DFT results

GGA-PBEsol run on MgCd2ZnO4 (space group R3m) finished: bulk modulus = 113 GPa
PET-OMat-S (machine-learned potential) run on BaMnCoP2 (space group I-4m2) finished: bulk modulus = 79 GPa
GGA-PBEsol run on AlInGa4P4Sb2 (space group C2) finished: bulk modulus = 68 GPa
PET-OMat-S+D3(BJ) (machine-learned potential) run on Sb8Te11S (space group Pm) finished: bulk modulus = 27 GPa
PET-OMat-S (machine-learned potential) run on NiIn2 (space group I4/mcm) finished: bulk modulus = 57 GPa
GGA-PBEsol run on ZrTiVN3 (space group P312) finished: bulk modulus = 267 GPa
SevenNet-l3i5 (machine-learned potential) run on NaAgF6 (space group R-3) finished: bulk modulus = 10 GPa
DFT-LDA run on TiCu2Ga (space group P4/mmm) finished: bulk modulus = 156 GPa
MACE-MPA-0 (machine-learned potential) run on Mo2Co3Cu (space group P-6m2) finished: bulk modulus = 196 GPa
DFT-LDA run on half-Heusler ZrCoAs finished: bulk modulus = 179 GPa
GGA-PBEsol run on Ba2Au (space group R-3m) finished: bulk modulus = 12 GPa
GGA-PBEsol run on CsRb3TlBr5 (space group P1) finished: bulk modulus = 14 GPa
SevenNet-l3i5 (machine-learned potential) run on B4PAsSb2 (space group I-42m) finished: bulk modulus = 138 GPa
GGA-PBEsol run on Mg4HgSe2Te3 (space group Imm2) finished: bulk modulus = 41 GPa
PET-MAD-S 1.6 (machine-learned potential) run on TaNb5Si2 (space group P-4m2) finished: bulk modulus = 137 GPa
PET-OMat-S (machine-learned potential) run on InAl4Sb5 (space group R3m) finished: bulk modulus = 45 GPa